Relaxed structures from a DFT study of the reaction GaCl3(g) + H* → GaCl2* + HCl(g) (exchange with a surface group; the molecule's Cl atom bonds to the surface group's H atom, and the rest of the molecule stays on the surface) at a surface N atom on H-covered InN(000-1)

They can include metastable forms and reference structures, such as a clean host or a free molecule. Learned potentials proposed many of the starting structures, and made any amorphous part.

A slab (Cl3GaH27In48N51), relaxed in r2SCAN+rVV10 with the first 45 atoms held:
130
Lattice="12.2549 0 0 -6.1275 10.6131 0 0 0 27.5" pbc="T T F"
H 3.659 0.852 6
H 9.687 2.743 6
H -1.092 3.481 6
H -2.468 4.389 6
H 3.56 6.281 6
H 5.036 7.019 6
H 3.659 7.927 6
H -2.567 9.818 6
H -1.092 10.556 6
N 4.085 0 6.337
N -2.042 3.538 6.337
N 4.085 7.075 6.337
H 10.213 0 6.707
H 1.021 1.769 6.707
H 7.149 1.769 6.707
H 4.085 3.538 6.707
H 1.021 5.307 6.707
H 7.149 5.307 6.707
H -2.043 7.075 6.707
H -5.106 8.844 6.707
H 1.021 8.844 6.707
In 4.085 0 8.457
In 10.213 0 8.457
In 1.021 1.769 8.457
In 7.149 1.769 8.457
In -2.042 3.538 8.457
In 4.085 3.538 8.457
In 1.021 5.307 8.457
In 7.149 5.307 8.457
In -2.043 7.075 8.457
In 4.085 7.075 8.457
In -5.106 8.844 8.457
In 1.021 8.844 8.457
N 2.042 0 9.145
N 8.17 0 9.145
N -1.021 1.769 9.145
N 5.106 1.769 9.145
N 2.042 3.538 9.145
N 8.17 3.538 9.145
N -1.021 5.307 9.145
N 5.106 5.307 9.145
N -4.085 7.075 9.145
N 2.042 7.075 9.145
N -1.021 8.844 9.145
N 5.106 8.844 9.145
In 2.051 0 11.309
In 8.17 0 11.291
In -1.026 1.777 11.309
In 5.102 1.762 11.309
In 2.043 3.538 11.291
In 8.179 3.538 11.309
In -1.025 5.299 11.309
In 5.105 5.309 11.303
In -4.085 7.076 11.291
In 2.045 7.076 11.303
In 5.105 8.842 11.303
In -1.025 8.852 11.309
N 4.085 0 12.029
N 1.021 1.769 11.996
N 7.149 1.77 11.996
N -2.042 3.538 12.03
N 4.087 3.54 12.002
N 1.023 5.309 12.002
N 7.146 5.307 12.002
N -2.042 7.076 11.996
N 4.085 7.076 12.01
N 1.023 8.842 12.002
N 7.146 8.845 12.002
N 4.086 10.611 12.002
In 1.014 1.757 14.15
In 7.142 1.781 14.15
In -2.028 7.075 14.15
In 4.085 0 14.197
In 10.218 0.004 14.155
In -2.042 3.538 14.197
In 4.09 3.534 14.155
In 1.016 5.31 14.155
In 7.149 5.3 14.155
In 4.085 7.075 14.158
In 1.016 8.842 14.154
In -5.106 8.851 14.154
N 8.168 0.004 14.862
N 5.112 1.782 14.872
N 11.24 1.756 14.872
N 2.04 3.534 14.862
N 8.155 3.539 14.872
N -1.013 5.319 14.872
N 5.103 5.312 14.876
N -4.081 7.075 14.862
N 2.049 7.076 14.876
N -1.013 8.832 14.872
N 5.103 8.839 14.876
N -4.1 10.612 14.872
In 2.12 -0.001 17.045
In 8.16 0.018 16.997
In 5.066 1.702 17.045
In 11.194 1.836 17.045
In 2.032 3.52 16.997
In 8.248 3.539 17.045
In -1.059 5.239 17.045
In 5.103 5.313 17.021
In -4.064 7.076 16.997
In 2.049 7.075 17.021
In 5.103 8.839 17.021
In -1.059 8.912 17.045
N 10.204 0.003 17.645
N 4.077 3.535 17.645
N 1.023 5.298 17.646
N 7.155 5.313 17.646
N -5.1 8.839 17.645
N 1.023 8.853 17.645
N 4.085 0 17.718
N 1.012 1.753 17.67
N 7.139 1.785 17.67
N -2.042 3.538 17.718
N -2.024 7.076 17.67
N 4.085 7.076 17.751
H 1.021 1.768 18.691
H 7.148 1.77 18.691
H 4.092 3.574 18.667
H 1.05 5.331 18.667
H 7.114 5.319 18.667
H -2.041 7.076 18.691
H 1.049 8.82 18.667
H 7.114 8.832 18.667
H 4.092 10.576 18.667
Ga 4.085 7.075 19.651
Cl 5.12 5.287 20.423
Cl 2.019 7.074 20.423
Cl 5.116 8.867 20.423

A slab (Cl3GaH27In48N51), relaxed in r2SCAN+rVV10 with the first 45 atoms held:
130
Lattice="12.2549 0 0 -6.1275 10.6131 0 0 0 27.5" pbc="T T F"
H 3.659 0.852 6
H 9.687 2.743 6
H -1.092 3.481 6
H -2.468 4.389 6
H 3.56 6.281 6
H 5.036 7.019 6
H 3.659 7.927 6
H -2.567 9.818 6
H -1.092 10.556 6
N 4.085 0 6.337
N -2.042 3.538 6.337
N 4.085 7.075 6.337
H 10.213 0 6.707
H 1.021 1.769 6.707
H 7.149 1.769 6.707
H 4.085 3.538 6.707
H 1.021 5.307 6.707
H 7.149 5.307 6.707
H -2.043 7.075 6.707
H -5.106 8.844 6.707
H 1.021 8.844 6.707
In 4.085 0 8.457
In 10.213 0 8.457
In 1.021 1.769 8.457
In 7.149 1.769 8.457
In -2.042 3.538 8.457
In 4.085 3.538 8.457
In 1.021 5.307 8.457
In 7.149 5.307 8.457
In -2.043 7.075 8.457
In 4.085 7.075 8.457
In -5.106 8.844 8.457
In 1.021 8.844 8.457
N 2.042 0 9.145
N 8.17 0 9.145
N -1.021 1.769 9.145
N 5.106 1.769 9.145
N 2.042 3.538 9.145
N 8.17 3.538 9.145
N -1.021 5.307 9.145
N 5.106 5.307 9.145
N -4.085 7.075 9.145
N 2.042 7.075 9.145
N -1.021 8.844 9.145
N 5.106 8.844 9.145
In 2.043 0 11.302
In 8.17 0 11.29
In -1.027 1.777 11.31
In 5.106 1.768 11.302
In 2.043 3.538 11.29
In 8.18 3.539 11.31
In -1.025 5.298 11.31
In 5.103 5.316 11.31
In -4.085 7.075 11.29
In 2.052 7.074 11.31
In -1.022 8.845 11.302
In 5.1 8.837 11.309
N 4.085 0 12
N 10.213 0 11.999
N 1.021 1.767 12.001
N 7.147 1.77 12.001
N -2.042 3.538 12.033
N 4.087 3.537 12.001
N 1.021 5.307 11.999
N 7.149 5.307 11.999
N -2.041 7.076 12.001
N 4.085 7.076 12.033
N -5.106 8.846 12.001
N 1.02 8.844 12.001
In 4.085 0 14.145
In 10.224 0 14.154
In 1.012 1.769 14.153
In 7.153 1.777 14.153
In -2.042 3.538 14.203
In 4.09 3.545 14.153
In 1.016 5.316 14.154
In 7.143 5.297 14.154
In -2.038 7.068 14.153
In 4.085 7.076 14.202
In 1.026 8.837 14.153
In 7.14 8.844 14.153
N 2.05 0 14.863
N 8.17 0 14.866
N -1.014 1.756 14.876
N 5.103 1.763 14.864
N 2.042 3.538 14.866
N 8.155 3.538 14.876
N -1.014 5.32 14.877
N 5.114 5.294 14.876
N -4.085 7.075 14.866
N 2.027 7.075 14.876
N -1.025 8.85 14.863
N 5.114 8.857 14.876
In 2.055 0 17
In 8.17 0 17.005
In 5.1 1.758 17.001
In 2.043 3.538 17.005
In -4.085 7.076 17.005
In -1.027 8.855 17
In 11.189 1.832 17.052
In 8.247 3.545 17.052
In -1.053 5.236 17.052
In 5.075 5.377 17.051
In 2.12 7.068 17.051
In 5.061 8.782 17.052
N 1.016 1.761 17.646
N 7.145 1.778 17.646
N 4.095 3.539 17.645
N -2.033 7.075 17.646
N 1.017 8.835 17.645
N -5.112 8.852 17.645
N 4.085 0 17.747
N 10.212 0 17.674
N -2.042 3.538 17.72
N 1.022 5.306 17.674
N 7.149 5.308 17.674
N 4.085 7.075 17.72
H 10.19 0 18.696
H 7.12 1.721 18.667
H 1.077 1.768 18.667
H 4.059 3.489 18.666
H 1.033 5.287 18.696
H 7.16 5.327 18.696
H -2.069 7.125 18.667
H -5.05 8.846 18.666
H 0.992 8.892 18.666
Ga 4.085 0 19.649
Cl 3.055 1.791 20.419
Cl -3.079 8.825 20.419
Cl 0.024 10.609 20.418

A slab (Cl2GaH26In48N51), relaxed in r2SCAN+rVV10 with the first 45 atoms held:
128
Lattice="12.2549 0 0 -6.1275 10.6131 0 0 0 27.5" pbc="T T F"
H 3.659 0.852 6
H 9.687 2.743 6
H -1.092 3.481 6
H -2.468 4.389 6
H 3.56 6.281 6
H 5.036 7.019 6
H 3.659 7.927 6
H -2.567 9.818 6
H -1.092 10.556 6
N 4.085 0 6.337
N -2.042 3.538 6.337
N 4.085 7.075 6.337
H 10.213 0 6.707
H 1.021 1.769 6.707
H 7.149 1.769 6.707
H 4.085 3.538 6.707
H 1.021 5.307 6.707
H 7.149 5.307 6.707
H -2.043 7.075 6.707
H -5.106 8.844 6.707
H 1.021 8.844 6.707
In 4.085 0 8.457
In 10.213 0 8.457
In 1.021 1.769 8.457
In 7.149 1.769 8.457
In -2.042 3.538 8.457
In 4.085 3.538 8.457
In 1.021 5.307 8.457
In 7.149 5.307 8.457
In -2.043 7.075 8.457
In 4.085 7.075 8.457
In -5.106 8.844 8.457
In 1.021 8.844 8.457
N 2.042 0 9.145
N 8.17 0 9.145
N -1.021 1.769 9.145
N 5.106 1.769 9.145
N 2.042 3.538 9.145
N 8.17 3.538 9.145
N -1.021 5.307 9.145
N 5.106 5.307 9.145
N -4.085 7.075 9.145
N 2.042 7.075 9.145
N -1.021 8.844 9.145
N 5.106 8.844 9.145
In 2.057 0.001 11.322
In 8.174 0.001 11.301
In 5.103 1.747 11.302
In 11.232 1.762 11.315
In 2.03 3.534 11.285
In 8.185 3.516 11.302
In -1.029 5.299 11.311
In 5.107 5.308 11.308
In -4.077 7.095 11.284
In 2.032 7.078 11.298
In -1.026 8.867 11.315
In 5.106 8.853 11.294
N 7.171 5.306 11.936
N 1.02 1.764 12.012
N 7.14 1.762 12.022
N -2.036 3.528 12.022
N 4.079 3.524 11.959
N 1.02 5.308 12.004
N -2.035 7.085 11.992
N 4.078 7.089 11.97
N 1.02 8.847 12.012
N 7.138 8.851 12.023
N 4.085 10.604 12.04
N 4.085 0.007 12.077
In 4.068 3.492 14.099
In 7.227 5.301 14.069
In -2.015 7.1 14.145
In 4.065 7.111 14.106
In 1.017 1.753 14.171
In 7.11 1.779 14.185
In 10.223 3.513 14.188
In 1.012 5.305 14.158
In 1.012 8.851 14.166
In 7.121 8.856 14.181
In 4.091 10.59 14.204
In 4.088 0.03 14.264
N 5.133 5.307 14.594
N 8.166 3.531 14.846
N -1.03 5.316 14.841
N -4.072 7.089 14.835
N 8.161 0.008 14.898
N 11.244 1.736 14.893
N 2.046 3.534 14.867
N 2.046 7.08 14.863
N -1.008 8.85 14.903
N -4.11 10.604 14.908
N 5.096 1.823 14.99
N 5.086 8.804 14.983
In 5.204 5.273 16.666
In 8.152 0.021 17.032
In 8.266 3.515 17.019
In 2.089 3.559 17.02
In -1.09 5.231 17.01
In 2.077 7.041 17.01
In -4.047 7.093 16.968
In -1.036 1.799 17.065
In -1.04 8.956 17.075
In -4.023 10.611 17.08
In 5.003 1.862 17.23
In 5.047 8.674 17.161
N 7.18 5.306 17.497
N 0.968 5.305 17.583
N 4.083 0.051 17.732
N 1.043 1.783 17.685
N 7.13 1.794 17.712
N 10.222 3.508 17.706
N -2.015 7.1 17.655
N 1.054 8.824 17.685
N 7.134 8.819 17.705
N 4.089 10.55 17.706
N 4.083 3.808 17.811
N 4.085 6.803 17.774
H 7.017 5.314 18.509
H 0.986 5.301 18.606
H 1.061 1.822 18.706
H 7.202 1.821 18.731
H -2.048 7.07 18.677
H -5.058 8.771 18.725
H 1.069 8.808 18.707
H 4.058 10.597 18.728
Ga 4.021 5.318 19.128
Cl 5.786 5.356 20.449
Cl 2.307 5.38 20.498
